DFT results

According to r²SCAN+rVV10, HgTcO4Cl (C2/m) has an electrons per atom (filled shells, Cl 3p) of 5.5 and a band centre from the valence band top (filled shells, Cl 3p) of -1.16 eV. According to r²SCAN+rVV10, La6SbTe5 (C2/m) has a plasma frequency of 4.27 eV, a rms Fermi velocity of 6.22 ×10⁵ m/s, a resistivity times mean free path of 17.6 ×10⁻¹⁶ Ω m², a lowest plasma frequency of 4.20 eV, a highest plasma frequency of 4.37 eV and a resistivity times mean free path along best axis of 17.0 ×10⁻¹⁶ Ω m². At the r²SCAN+rVV10 level, Na3Cr2PaTe6 (C2/m) shows a mean Bader charge (Na) of 0.84 e, a mean Bader charge (Cr) of 1.00 e, a mean Bader charge (Pa) of 1.90 e and a mean Bader charge (Te) of -1.07 e. According to r²SCAN+rVV10, La$_{4}$GeBiTe$_{2}$ (P2/m) has a width of hyperbolic range of 0.00 eV and a mean interband ε2 from 800 to 2500 nm of 3.2.